Calculated properties

Formula  Space group  Case  Theory  Remark  Smallest-magnitude principal value of the ²⁷Al hyperfine tensor [MHz]  Intermediate-magnitude principal value of the ²⁷Al hyperfine tensor [MHz]  Largest-magnitude principal value of the ²⁷Al hyperfine tensor [MHz]
wurtzite AlN  P63mc  Ti on Al's site next to Zr on Al's site, charge +1, spin 1/2, about Cs symmetry, nucleus: Al with 4 N at 1.88 to 1.93 Å, 3.0 Å from the atom with the most spin  hybrid DFT (HSE06)  the isotropic part lacks core polarization  21.3  22.1  24.9